First-principles data

Q: What does DFT (r2SCAN) give for rhombohedral Al$_4$Ga$_3$P$_6$As in R3m?
A: The calculated electronic band gap is 1.5 eV.

Q: What does M06-SX give for RhSn2 in Fm-3m?
A: The calculated electronic band gap is 0.0 eV.
As measured, RhSn2 (C16, I4/mcm) has a band gap of 0 eV (a metal, no gap).

Task: estimate the DFT (LDA) result for cubic MnVCs$_2$F$_6$ in Fm$\bar{3}$m (constrained to the Rb$_2$VMnF$_6$ lattice).
Answer: calculated electronic band gap 1.2 eV

Task: estimate the r2SCAN+rVV10 result for alpha-lead(II) oxide.
Answer: calculated electronic band gap 1.5 eV
As measured, it has a band gap of 1.9 eV (litharge (α, tetragonal)).